Task: estimate the transition-state theory on RPBE with PBEsol's prefactor result for a single Cu adatom on Ru(0001) with Ag in a quarter of its top layer (remark: not checked against measurements; the added element's arrangement is assumed).
Answer: site-to-site jump frequency per path along the easiest direction at 25 °C 140000 s⁻¹, site-to-site jump frequency per path along the easiest direction at 100 °C 4e+06 s⁻¹, site-to-site jump frequency per path along the easiest direction at 250 °C 1.8e+08 s⁻¹ and site-to-site jump frequency per path along the easiest direction at 400 °C 1.4e+09 s⁻¹

Task: estimate the r2SCAN molecular dynamics result for one impact of a neutral 5 eV Ar atom on graphite (0001) (projectile launched 60° from the normal, aimed to miss one top-layer carbon atom by 1.62 Å and another by 0.99 Å, 0 K substrate, depths taken from the highest host atom, negative above it) (remark: one trajectory, not a mean).
Answer: distance from the projectile to the nearest atom at 1.3 fs 3.49 angstrom, distance from the projectile to the nearest atom at 15.6 fs 3.14 angstrom, distance from the projectile to the nearest atom at 28.6 fs 2.95 angstrom, distance from the projectile to the nearest atom at 41.6 fs 2.69 angstrom, distance from the projectile to the nearest atom at 57.2 fs 2.45 angstrom and distance from the projectile to the nearest atom at 72.8 fs 2.63 angstrom

Task: estimate the PBE0-D3(BJ) result for the gas-phase reaction Ni(dmamp)2 + H2 → NiH(dmamp) + Hdmamp (dmamp: 1-dimethylamino-2-methyl-2-propoxo) (remark: not checked against measurements; a ground state's spin is unsure).
Answer: reaction enthalpy at 298 K 139.6 kJ mol⁻¹ and entropy change of the reaction at 298 K and 1 bar 128 J/(mol K)

Q: What does r2SCAN-D4//ωB97X-D3(BJ) give for the gas-phase negative-ion formation process CH + e⁻ → H⁻ + C (remark: not checked against measurements)?
A: The thermochemical onset at 0 K is 2.66 eV.

Q: What does PBEsol ΔSCF on HSE06 geometries give for a Hf atom (bonded to 7 O at 2.04 to 2.29 Å; 6.4 Å into the orthorhombic Hf0.5Zr0.5O2 from the interface) in a stack of o-phase Hf0.5Zr0.5O2(100) on an amorphous Al2O3 layer (remark: atoms' shifts narrowly missed their lab check; one small model of the interface; the alloy is an ordered stand-in; the frozen core made Hf's shifts 21% too large in test molecules)?
A: The Hf 4f photoelectron peak shift in binding energy, zeroed at the mean line within the orthorhombic Hf0.5Zr0.5O2 film is 0.01 eV, the initial-state part of the Hf 4f shift (relative to the mean line inside the orthorhombic Hf0.5Zr0.5O2) is 0.01 eV and the final-state (screening) part of the Hf 4f shift (relative to the mean line inside the orthorhombic Hf0.5Zr0.5O2) is 0.00 eV.

Task: estimate the r2SCAN+rVV10 result for perovskite-type SrTiO3 in which calcium replaces 7 of the strontium atoms in 8 formula units (single SQS cell, stress σ = 0, SG Pm, pseudocubic setting with a ≤ b ≤ c) (remark: not checked against measurements; functionals disagree on how polar it is; omits the quantum motion that keeps real SrTiO3 non-polar; includes local shifts around the defects).
Answer: site-averaged Ti polar displacement δ_a 0.000 angstrom, average Ti polar off-centering along b 0.019 angstrom and mean Ti polar displacement ⟨u_c⟩ 0.029 angstrom

Task: estimate the rev-vdW-DF2//r2SCAN+rVV10 result for the reaction HfCp2Me2 → Hf(C5H5)2Me* + Me* (HfCp2Me2 = bis(cyclopentadienyl)dimethylhafnium) on amorphous TiO2 with 4.1 OH per nm² (1.46 nm² cell) (remark: not checked against measurements; one patch of a glass that a learned potential made).
Answer: reaction energy from the separated reactants to the adsorbed products -1.30 eV

Q: What does DFT (r2SCAN) give for the complex formed by hafnium incorporated on the silicon sublattice and boron incorporated on the silicon sublattice in alpha-quartz SiO2 (space group #154) (charge -1, atom: B with 4 O at 1.46 to 1.49 Å, part of the defect)?
A: The QTAIM atomic charge of B in the ground state is 2.41 e.